Calculations on the reaction Zr* + 4 F* + HBr(g) → Zr vacancy + ZrF3Br(g) + HF(g) at a top Zr atom (originally bonded to 6 F) on β-ZrF4(-111) slab (1.80 nm² slab cell) with rev-vdW-DF2//r2SCAN+rVV10 (remark: r2SCAN+rVV10 missed its lab check on which materials etch) yield an overall reaction energy per atom removed of 2.25 eV.

With B2GP-PLYP-D3(BJ)//ωB97X-D3(BJ), we obtain for the gas-phase dissociation Re(NMe2) → Re + NMe2 (remark: not checked against measurements) a bond dissociation energy at 0 K of 2.33 eV.

With DFT (LDA), we obtain for C-substituted perovskite SrTiO3 (1 C on Ti sites per 4 formula units) (stress-free, space group P1, pseudocubic axes a ≤ b ≤ c) (remark: not checked against measurements; omits the quantum motion that keeps real SrTiO3 non-polar; includes local shifts around the defects) a mean polar displacement of Ti along a of 0.100 Å, a mean polar displacement of Ti along b of 0.122 Å and a mean polar displacement of Ti along c of 0.065 Å.

With HSE06//r2SCAN+rVV10, we obtain for the reaction OH(surface) + 1/2 Br2(g) → Br(surface) + 1/2 O2(g) + 1/2 H2(g) on GaN(0001), with OH on three in four of the top Ga atoms and H2O on the rest, after replacing 2.9 OH per nm² by Br (1.05 nm² cell) (remark: not checked against measurements; a rebuilt layer, which a real surface needn't reach; the polar slab has an unscreened field; the starting surface has a lower form) a mean reaction energy (from zero up to this coverage) of 1.38 eV.

Calculations on rutile-type TiO2 with 4 Te substituted for Ti per 8 formula units (disorder modeled by one unstressed quasirandom cell, P1 space group, ideal rutile frame with b ≥ a) with DFT (PBEsol) (remark: the same calculation in r2SCAN+rVV10 missed its lab check; functionals give different forms of the rutile cell; the cell is polar, so this may be a frozen ferroelectric's response; undoped rutile TiO2 comes out much too soft) yield a soft-mode frequency along a of 202 cm-1, a soft-mode frequency along b of 197 cm-1, a soft-mode frequency along c of 202 cm-1, a soft-mode share of the ionic permittivity along a of 0.07, a soft-mode share of the ionic permittivity along b of 0.14 and a soft-mode share of the ionic permittivity along c of 0.13.

Calculations on 3-hexyne adsorbed on bare TiN(100) (coverage 0.86 × 10¹⁴ cm⁻², molecular state) with vdW-DF2 (remark: a bond of the surface opens) yield a shortest bond from adsorbate C to surface Ti of 2.08 Å.

With HSE06 on r2SCAN geometries, we obtain for an In atom (neighbours O at 2.10, 2.11, 2.13 and 2.33 Å; H at 1.81 Å; nearest metal Ga at 2.91 Å; 1.81 Å from the defect) at interstitial H (charge -1; as H on metal; nearest metals In at 1.8 Å, In at 2.0 Å, Ga at 3.0 Å, Ga at 3.0 Å and In at 3.1 Å) in am-InGaZnO4 (remark: such values missed their lab check, which had only other elements; a learned potential made the glass; usually not the lowest form at this charge; includes a lasting rearrangement of the glass) a quadrupole coupling C_Q of ¹¹⁵In of -176 MHz and a field-gradient asymmetry η of 0.55.

Calculations on SiH3F adsorbed on Mo(110) with optB88-vdW//rev-vdW-DF2 (remark: the same calculation in rev-vdW-DF2 missed its lab check) yield an adsorption energy (negative if bound) of -2.30 eV and a formation energy (against HF(g), SiH4(g) and H2(g)) of -3.47 eV.

Calculations on the (021) surface of NiSi2 (fluorite structure, unreconstructed, terrace ending in a whole Si-Ni-Si layer, vicinal to (111), second lowest-energy edge termination in PBEsol at midway chemical potentials, whose least coordinated atom is Ni with 4 neighbours, with 1 fewer Si atom per period than the crystal and its terraces would have) with LDA on rescaled PBEsol geometries (remark: not checked against measurements) yield a surface energy (chemical potentials midway between the pure elements' limits) of 1.66 J/m2.

Calculations on an O atom (bonded to 4 Zn at 1.92 to 2.02 Å) in a-InZnO (In:Zn = 1:3) (quenched structure 1, no defects) with r2SCAN with semicore states (remark: such values missed their lab check; a learned potential made the glass) yield a quadrupole coupling C_Q of ¹⁷O of 2.09 MHz.

With ωB97M-V//ωB97X-D3(BJ), we obtain for the gas-phase dissociative ionization e⁻ + InMe2(NH3) → InMe2 + NH3⁺ + 2 e⁻ (remark: not checked against measurements) a thermochemical threshold energy at 0 K of 10.62 eV.

With optB88-vdW//rev-vdW-DF2, we obtain for the reaction 2 Co(iPr-amd)2(g) + 9 Al(N(CH3)2)3(g) → Co2Al9(s) + 17 CH3CHCH2(g) + 35 HCN(g) + 93/2 H2(g) (iPr-amd: N,N'-diisopropylacetamidinate) (remark: this method missed its lab check, putting depositions too far uphill) an electronic reaction energy of 80.72 eV, a reaction free energy with each gas at 1 bar (200 °C) of 6.12 eV, a reaction free energy with each gas at 1 bar (300 °C) of -6.61 eV and a reaction free energy with each gas at 1 bar (400 °C) of -19.40 eV.

With LAK ΔSCF on r2SCAN geometries, we obtain for a hydroxyl's O at an O vacancy holding two H (charge +2) in In-Ga-Zn oxide (amorphous, 1:1:4 metal atomic ratio) (remark: a learned potential made the glass) a scatter (1σ) of the core-level O 1s binding-energy shift (over 4 sites) of 0.41 eV.

Calculations on the β-Sn (311) twin GB with DFT (r2SCAN) (remark: this method missed its lab check; r2SCAN puts another bulk phase lower; may depend on the cell's size; the boundary is a wide layer) yield a grain boundary energy of 0.290 J/m² and an excess volume per area of 0.34 Å.

Calculations on the conversion of adsorbed CH3NC(CH2)NCH2 and adsorbed oxygen into adsorbed CH3NC(CH2)NCH and adsorbed OH on Ru(10-11) with rev-vdW-DF2 yield a C-H distance in the transition state (breaking bond) of 1.60 Å, a H-O distance in the transition state (forming bond) of 1.32 Å, a magnitude of the transition state's imaginary frequency (rigid slab) of 1553 cm-1, a net Bader charge on the adsorbate in the transition state of -1.64 e and a zero-point correction to the forward barrier of -0.17 eV.

With ωB97M-V//ωB97X-D3(BJ), we obtain for the gas-phase dissociative ionization e⁻ + ZnH(iPr) → Zn(iPr)⁺ + H + 2 e⁻ (remark: not checked against measurements) a thermochemical threshold energy at 0 K of 10.04 eV.

With rev-vdW-DF2, we obtain for the reaction Ni(Me-amd)* → Ni(CH3NC(CH3)NCH2)* + H* on Ni(111) (Me-amd: N,N'-dimethylacetamidinate) (remark: this method puts whole depositions too far uphill) a reaction energy (each species adsorbed separately) of -0.17 eV.

Calculations on the reaction O-[C6H15Si]* + MoCl5 → O-MoCl4* + [C6H15Si]Cl at a full inhibitor layer of butyl(dimethylamino)dimethylsilane (bound by SiMe2(nBu)(NMe2) + H* → SiC6H15* + C2H7N; 2.1 per nm²) on amorphous SiO2 with 4.1 OH per nm² (1.45 nm² cell) with HSE06-D3(BJ)//r2SCAN+rVV10 (remark: not checked against measurements; one patch of a glass that a learned potential made; the slab has a lower form) yield a reaction energy (from the separated reactants to the adsorbed products) of 0.53 eV.

Calculations on an unsupported (111) film with a thickness of 1.1 nm, made of Rh (elemental rhodium) in Fm-3m, cubic (thickness: 5 atomic layers, adsorbate: Cl (ordered, top side only), coverage: 8 atoms/nm²) with DFT (r2SCAN) yield a density of states at the Fermi level (per atom of the conductor) of 1.45 states/(eV atom).

With HSE06+rVV10 on r2SCAN+rVV10 geometries, we obtain for one Mn atom on free-standing graphene with a Stone-Wales defect (remark: not checked against measurements; assumes that the spin changes freely) a barrier to pass through the sheet from where it lands of 4.42 eV.

Calculations on substitutional S on the Si site at the Si-terminated CoSi2(111)/Ti(0001) coincidence interface (one solute atom per 0.86 nm², with Ti strained -2.2% and -2.2% to fit a 7:12 surface-cell match at 10.9° rotation) with DFT (r2SCAN) (remark: this method missed its lab check; an idealized interface, with no sites tried inside the Ti; the partner has distorted; the fracture surfaces are metastable; the host has moments that may be an artifact; the interface was relaxed in a higher electronic state; the conductor would break within itself first) yield a Rice-Wang change in the work of separation per solute atom (negative if embrittling) (solute on the CoSi2 fracture surface) of -0.23 eV and a change in the work of separation per area (solute on the CoSi2 fracture surface) of -0.04 J/m².

With LAK + Boltzmann transport with a constant mean free path, we obtain for nickel gold silicide (Ni4Au2Si7) in C2/m, monoclinic (structure optimized with r2SCAN, axes chosen so that a > c > b) (remark: the same calculation in r2SCAN missed its lab check; so anisotropic that a polycrystal's value can lie far from the mean) an ordinary weak-field Hall coefficient at 295 K (negative if electron-like) (averaged over directions) of 8.66 ×10⁻¹⁰ m³/C.

Calculations on intermetallic BaZnSn in P63/mmc, hexagonal (r2SCAN-relaxed structure) with r2SCAN+SOC + Boltzmann transport with a constant relaxation time (remark: the same calculation in r2SCAN missed its lab check on Hall coefficients for a constant mean free path; the mean Hall coefficient's sign depends on the scattering that is assumed; so anisotropic that a polycrystal's value can lie far from the mean) yield an ordinary weak-field Hall coefficient at 295 K (negative if electron-like) (field along a) of 23.4 ×10⁻¹⁰ m³/C, an ordinary weak-field Hall coefficient at 295 K (negative if electron-like) (field along c) of 121 ×10⁻¹⁰ m³/C and an ordinary weak-field Hall coefficient at 295 K (negative if electron-like) (averaged over directions) of 55.9 ×10⁻¹⁰ m³/C.

Calculations on Pd at the Sn position in rutile tin(IV) oxide with r2SCAN with HSE06 band edges (remark: a further charge may be stable) yield a highest stable charge of 1 e and a lowest stable charge of 0.00 e.

With scalar-relativistic LDA, we obtain for an isolated neutral As–Ru atom pair (spin-polarized (unrestricted), lowest state found) (remark: unlike r2SCAN's) a net number of unpaired spins (0.8 Å apart) of 1, a net number of unpaired spins (0.9 Å apart) of 1, a net number of unpaired spins (1 Å apart) of 1 and a net number of unpaired spins (2 Å apart) of 1.

Calculations on an O atom (bonded to 2 In and 1 Ga; 4.00 Å from the defect) at an O vacancy (charge 0; the missing O was bonded to 1 In, 1 Ga and 1 Zn; nearest metals Ga at 1.5 Å, In at 1.7 Å, Zn at 2.0 Å, Ga at 3.1 Å and Zn at 3.5 Å) in amorphous In-Ga-Zn oxide (In:Ga:Zn = 2:1:1) with LAK on r2SCAN geometries (remark: such values missed their lab check; a learned potential made the glass) yield a quadrupole coupling C_Q of ¹⁷O of 4.71 MHz.

Calculations on a top Hf atom (originally bonded to 6 F) carrying 3 I (the surface has 3 F fewer) on (100) surface of HfF4 (1.52 nm² slab cell) with r2SCAN+rVV10 yield a Bader charge of the Hf atom of 2.55 e, a total Bader charge of the ligands of -1.52 e, an outward displacement of the Hf atom of 0.13 Å, a length of the Hf atom's shortest bond to the surface of 2.06 Å and a number of the Hf atom's remaining bonds to the surface of 4.

With r2SCAN+rVV10//rev-vdW-DF2, we obtain for the fragmentation Ta(NH2)(HI)I3(a) → Ta(NH2)I3(a) + HI(a) on (10-11)-oriented ε-TaN with nitrogen termination (remark: this method puts whole depositions too far uphill) a reaction energy (each species adsorbed separately) of -1.24 eV.

Calculations on an isolated neutral O–Zn atom pair (lowest-energy electronic state found) with scalar-relativistic r2SCAN yield an energy of the next electron configuration found above the lowest (1.5 Å apart) of 0.91 eV and an energy of the next electron configuration found above the lowest (1.6 Å apart) of 0.48 eV.

With r2SCAN+rVV10 on r2SCAN geometries, we obtain for an extra K atom in amorphous AlN (Fermi level at mid-gap) (remark: not checked against measurements; a learned potential made the glass) a most stable charge state of 1 e.

With DFT (PBEsol), we obtain for B-substituted wurtzite Al0.67Sc0.33N (16.7% cation-site substitution) ((0001) film, equibiaxial strain +1%, one SQS realization, cell contents Al24Sc16B8N48) (remark: the same calculation in r2SCAN+rVV10 missed its lab check) an electromechanical coupling kt² of 23.6 %.

Calculations on the Ge-Cr pair (Ge(Si)–Cr(i)) in diamond cubic elemental silicon (charge +1, spin 5/2, about C2v symmetry, nucleus: Si with 4 Si at 2.33 to 2.35 Å, 4.8 Å from the atom with the most spin, mean of 2 alike) with hybrid DFT (HSE06) (remark: the isotropic part lacks core polarization) yield a principal ²⁹Si hyperfine value (smallest in size) of -3.06 MHz, a principal ²⁹Si hyperfine value (middle in size) of -3.06 MHz and a principal ²⁹Si hyperfine value (largest in size) of -3.61 MHz.